Simulation summary

## titanium niobium tin telluride TiNb$_{5}$SnTe [No. 69]
r2SCAN+rVV10 results
remark: with spin-orbit coupling
energy above the lowest-energy combination of other phases: 41 meV/atom

## AgHgBeInTe$_{4}$ [No. 82]
r2SCAN results
energy above the lowest-energy combination of other phases: 30 meV/atom

## MgBi2 [I4122]
r2SCAN+rVV10 results
remark: with spin-orbit coupling
energy above the lowest-energy combination of other phases: 75 meV/atom

## SbSe [No. 64]
r2SCAN+rVV10 results
energy above the lowest-energy combination of other phases: 5 meV/atom

## Rb3Bi2As5 [P41]
r2SCAN+rVV10 results
remark: with spin-orbit coupling
energy above the lowest-energy combination of other phases: 69 meV/atom

## La16As2O16Te3Se2 [C2/m]
r2SCAN+rVV10 results
energy above the lowest-energy combination of other phases: 99 meV/atom
crystal binding energy relative to isolated atoms: 6.60 eV/atom

## barium gold oxide BaAuO$_{2}$ [No. 123]
r2SCAN results
energy above the lowest-energy combination of other phases: 120 meV/atom
total density of states (TDOS) at E$_{F}$: 0.11 per eV per atom

## bismuth iron gallium oxide Bi$_{2}$FeGaO$_{6}$ [No. 7]
r2SCAN+U results
energy above the lowest-energy combination of other phases: 33 meV/atom

## Li$_{2}$Ni$_{19}$Si$_{6}$O$_{32}$ [No. 12]
r2SCAN results
energy above the lowest-energy combination of other phases: 13 meV/atom

## In2Al3BiSb4 [R3m]
HSE06+D3 results
energy above the lowest-energy combination of other phases: 46 meV/atom

## Cu$_{11}$Zn$_{3}$GeS$_{15}$ [No. 8]
r2SCAN results
energy above the lowest-energy combination of other phases: 21 meV/atom

## Ba$_{2}$Ca$_{2}$Zn$_{3}$As$_{3}$F$_{5}$ [No. 129]
r2SCAN results
energy above the lowest-energy combination of other phases: 35 meV/atom

## cobalt molybdenum nitride CoMoN$_{2}$ [No. 194]
r2SCAN results
energy above the lowest-energy combination of other phases: 102 meV/atom
crystal binding energy relative to isolated atoms: 5.24 eV/atom
total density of states (TDOS) at E$_{F}$: 0.01 per eV per atom

## Cs$_{5}$ScWO$_{4}$(BO$_{3}$)$_{2}$ [No. 4]
r2SCAN results
energy above the lowest-energy combination of other phases: 4 meV/atom

## potassium sodium aluminum arsenide KNa$_{5}$AlAs$_{3}$ [No. 2]
r2SCAN results
energy above the lowest-energy combination of other phases: 32 meV/atom

## LiAl$_{3}$GeSb$_{2}$ [No. 156]
r2SCAN results
energy above the lowest-energy combination of other phases: 20 meV/atom